Computed values

Formula	Case	Theory	Remark	In 1s BE shift (initial state only) vs. mean In BE of the defect-free film [eV]	Initial-state indium 1s core-electron binding energy minus that of the same atom without the defect [eV]
amorphous InGaZnO4 (cooled at 270 K/ps)	In atom (with a share of the trapped electrons; neighbours O at 2.09, 2.16, 2.18 and 2.19 Å; nearest metal Ga at 2.88 Å; 1.9 Å from the defect) at an O vacancy (charge 0; the missing O was bonded to 2 In, 1 Ga and 1 Zn; nearest metals Ga at 1.6 Å, In at 1.9 Å, Zn at 2.0 Å, In at 2.3 Å and In at 3.6 Å)	r²SCAN	not checked against measurements; a learned potential made the glass; with the core hole its sign may differ	0.32	0.36